First-principles data

Task: estimate the LDA result for rhombohedral Ag1 Cu3 Mg2 in No. 166.
Answer: average DOS within approximately ±0.4 eV of the Fermi level 0.394 states/eV per atom

Task: estimate the LDA result for Br substituting for S (site 2 of 4) in Mo3ReS4Se4 in Pm (12.5% Br).
Answer: average DOS within approximately ±0.4 eV of the Fermi level 0.195 states/eV per atom

Task: estimate the r²SCAN result for D03 Fe3Al (remark: doubtful: the average over energy may be far from the value at the Fermi level itself, and can even change the other way).
Answer: average DOS within approximately ±0.4 eV of the Fermi level 0.755 states/eV per atom and spin polarization ratio near the Fermi energy -54.02 %

Q: What does GGA-PBEsol give for a neutral vacancy on the Co sublattice in rhombohedral Co1 Ni1 Si2 Ta2 in No. 160 (24-atom simulation cell)?
A: The average DOS within approximately ±0.4 eV of the Fermi level is 0.296 states/eV per atom.

Q: What does r²SCAN give for rhombohedral ordered Hf0.5Ti0.5C in No. 166?
A: The average DOS within approximately ±0.4 eV of the Fermi level is 0.138 states/eV per atom.

Task: estimate the GGA-PBE result for hexagonal Ge2 Mn6 Si3 Sn1 Y1 in No. 187.
Answer: average DOS within approximately ±0.4 eV of the Fermi level 0.558 states/eV per atom, spin polarization ratio near the Fermi energy 8.69 %, largest atomic spin magnetic moment 2.047 μB and YMn6Sn4Ge2–YMn6Si4Ge2 mixing energy (P6/mmm endmembers as reference) 54.26 meV atom⁻¹

Task: estimate the TPSS result for Hf6ZrInN8 in Fm-3m.
Answer: average DOS within approximately ±0.4 eV of the Fermi level 0.295 states/eV per atom

Task: estimate the GGA-PBEsol result for a Si substitutional on C in rock salt NbC (12.5% Si-doped).
Answer: average DOS within approximately ±0.4 eV of the Fermi level 0.332 states/eV per atom

Task: estimate the r²SCAN result for orthorhombic Co1 Fe4 Ni3 in No. 65.
Answer: average DOS within approximately ±0.4 eV of the Fermi level 0.753 states/eV per atom, spin polarization ratio near the Fermi energy -64.57 % and largest atomic spin magnetic moment 2.951 μB

Q: What does GGA-PBEsol give for TiTaNbC3 in P3m1?
A: The average DOS within approximately ±0.4 eV of the Fermi level is 0.325 states/eV per atom.

Q: What does PBE+D3(BJ) give for P substituting for S in NbWS2Se2 in P-6m2 (12.5% P)?
A: The average DOS within approximately ±0.4 eV of the Fermi level is 0.472 states/eV per atom.

Q: What does RPBE give for Cu substituting for Ni in Nb4NiSi in P4/mcc (1 in 4)?
A: The average DOS within approximately ±0.4 eV of the Fermi level is 0.863 states/eV per atom.

Task: estimate the r²SCAN result for As substituting for Se in CuRh2Se4 in I41/amd (1 in 16).
Answer: average DOS within approximately ±0.4 eV of the Fermi level 0.389 states/eV per atom

Task: estimate the GGA-PBE result for tetragonal Al1 Hf1 in No. 123.
Answer: average DOS within approximately ±0.4 eV of the Fermi level 0.727 states/eV per atom

Task: estimate the r²SCAN result for a Si substitutional on As in rhombohedral As1 B1 Ga1 P1 in No. 160 (1-in-7 replacement).
Answer: average DOS within approximately ±0.4 eV of the Fermi level 0.106 states/eV per atom

Q: What does SCAN give for a Ru substitutional on Os in tetragonal O6 Os2 Rb1 in No. 141 (1-in-8 replacement) (remark: doubtful: the average over energy may be far from the value at the Fermi level itself, and can even change the other way)?
A: The average DOS within approximately ±0.4 eV of the Fermi level is 0.590 states/eV per atom.